First-principles data

According to DFT (r2SCAN), Ba3ZrSn2O9 in P-3m1 (remark: without LO-TO splitting) has an ω_max(Γ) of 775 cm^-1.

According to PBE+D3(BJ), Ag3Bi2PS6 in P-3m1 (remark: doubtful) has an average DOS within approximately ±0.4 eV of the Fermi level of 0.094 states/eV per atom.